Calculated properties

crystal & symmetry & system & method & remark & result \\
\hline
monoclinic ZrO2 & - & Al–Sr complex (AlZr–SrZr), charge -3 & r2SCAN & such values missed their lab check & initial-state O 1s binding-energy shift from the perfect crystal (one atom 1.0 Å from the defect's centre) -1.51 eV; initial-state O 1s binding-energy shift from the perfect crystal (one atom 2.1 Å from the defect's centre) -0.58 eV; initial-state O 1s binding-energy shift from the perfect crystal (one atom 2.3 Å from the defect's centre) -0.67 eV; initial-state O 1s binding-energy shift from the perfect crystal (one atom 2.6 Å from the defect's centre) -0.81 eV; initial-state O 1s binding-energy shift from the perfect crystal (one atom 3.1 Å from the defect's centre) -0.76 eV; initial-state O 1s binding-energy shift from the perfect crystal (one atom 3.2 Å from the defect's centre) -0.66 eV \\
monoclinic HfO2 & P21/c & Zr on Hf's site next to interstitial Cu, charge +1 & r2SCAN & such values missed their lab check & initial-state O 1s binding-energy shift from the perfect crystal (one atom 1.6 Å from the defect's centre) 0.78 eV; initial-state O 1s binding-energy shift from the perfect crystal (one atom 1.7 Å from the defect's centre) 0.77 eV; initial-state O 1s binding-energy shift from the perfect crystal (one atom 1.9 Å from the defect's centre) 0.34 eV; initial-state O 1s binding-energy shift from the perfect crystal (one atom 2.5 Å from the defect's centre) 0.26 eV; initial-state O 1s binding-energy shift from the perfect crystal (one atom 2.9 Å from the defect's centre, the lower in value of 2 sorts there) 0.28 eV; initial-state O 1s binding-energy shift from the perfect crystal (one atom 2.9 Å from the defect's centre, the higher in value of 2 sorts there) 0.93 eV \\
β-Ga2O3 & C2/m & Be on Ga's site next to S on O's site, charge +1, on the Ga site with 4 O at 1.84 to 1.87 Å and the O site with 3 Ga at 1.84 to 1.94 Å & r2SCAN & such values missed their lab check & initial-state O 1s binding-energy shift from the perfect crystal (one atom 2.0 Å from the defect's centre) -0.09 eV; initial-state O 1s binding-energy shift from the perfect crystal (one atom 2.1 Å from the defect's centre, the lower in value of 2 sorts there) -0.29 eV; initial-state O 1s binding-energy shift from the perfect crystal (one atom 2.1 Å from the defect's centre, the higher in value of 2 sorts there) -0.21 eV; initial-state O 1s binding-energy shift from the perfect crystal (one atom 2.2 Å from the defect's centre) 2.29 eV; initial-state O 1s binding-energy shift from the perfect crystal (one atom 3.1 Å from the defect's centre) 0.23 eV; initial-state O 1s binding-energy shift from the perfect crystal (one atom 3.3 Å from the defect's centre) 0.17 eV \\
ordered Hf0.5Zr0.5O2 & Pc & N–Sc complex (NO–ScHf), polar orthorhombic phase, Hf and Zr in alternate (001) planes, charge +2, on the O site with 2 Hf at 2.04 to 2.13 Å and 1 Zr at 2.17 Å & r2SCAN & such values missed their lab check & initial-state O 1s binding-energy shift from the perfect crystal (one atom 1.6 Å from the defect's centre) 2.22 eV; initial-state O 1s binding-energy shift from the perfect crystal (one atom 1.8 Å from the defect's centre) 2.19 eV; initial-state O 1s binding-energy shift from the perfect crystal (one atom 2.3 Å from the defect's centre) 0.31 eV; initial-state O 1s binding-energy shift from the perfect crystal (one atom 2.6 Å from the defect's centre) 0.28 eV; initial-state O 1s binding-energy shift from the perfect crystal (one atom 3.0 Å from the defect's centre) 0.34 eV; initial-state O 1s binding-energy shift from the perfect crystal (mean over 2 atoms 3.2 Å from the defect's centre, the lower in value of 2 sorts there) 0.25 eV \\